Simulation summary

| Crystal | Case | Functional | Remark | In 1s BE shift (initial state only) vs. mean In BE of the defect-free film [eV] | ΔEB(In 1s, initial state) with respect to the same site in the defect-free cell [eV] |
|---|---|---|---|---|---|
| InGaZnO4 in the amorphous phase | In atom (bonded to 5 O; 3.93 Å from the defect) at interstitial H (charge +1; as a hydroxyl; nearest metals Ga at 2.5 Å, Zn at 2.5 Å, Zn at 2.7 Å, Ga at 2.8 Å and Ga at 3.0 Å) | DFT-r2SCAN | not checked against measurements; a learned potential made the glass; includes a lasting rearrangement of the glass; without the cell's charged background, about 0.2 eV higher per unit of positive charge; with the core hole its sign may differ | 0.38 | 0.03 |